- Si₂GeC in P1: PBEsol electronic density of states near the Fermi level (within about 0.4 eV) 0.093 states/eV per atom
- Ba₃SrNb₂O₉ in P3̄m1, -1.5% biaxial strain in the (0001) plane: PBE (remark: doubtful) hole effective mass (harmonic mean over directions) 1.721 mₑ
- Cu₂HgSnSe₄ in I4̄: SevenNet-l3i5 (machine-learned potential) C44 22.39 GPa, VRH Poisson's ratio 0.363, longitudinal wave speed cL in a polycrystal 3.467 km/s, shear sound speed (polycrystalline) 1.606 km/s, Debye temperature ΘD from the average sound velocity 183.0 K
- In4Te2SeS in P3m1: HSE06@PBE calculated lowest direct band-gap energy E_dir 0.347 eV
- ordered AgInTe₀.₅Se₁.₅ in Fmm2: MACE-MPA-0 (machine-learned potential) ΔHf -0.40 eV per atom
- ScPO₄ in I4̄: LDA C33 111.5 GPa, C44 22.28 GPa, VRH Poisson's ratio 0.421, longitudinal wave speed cL in a polycrystal 8.078 km/s, shear sound speed (polycrystalline) 2.978 km/s, Debye temperature ΘD from the average sound velocity 363.8 K
- NiCu4 in R-3m: EAM (force field) atomic volume 11.6 Å^3/atom
- Ba₂TiSnO₆ in Pmm2, +2% biaxial strain in the (001) plane, other dimensions held: CHGNet 0.3.0+D3(BJ) (machine-learned potential) E_strain 11.34 meV/atom, average in-plane stress (tensile positive) 6.205 GPa